Computed values

Ga$_2$In$_2$Se$_3$Te [P3m1, no. 156] | r2SCAN+D4 | calculated lowest direct bandgap 0.557 eV
SnGeSb$_4$Te$_8$ [Cm, no. 8], -1.5% biaxial strain in the (100) plane | PBE+D3(BJ) | E(ε) − E(0) 3.198 meV per atom | average of the two in-plane principal stresses (tension taken as positive) -1.115 GPa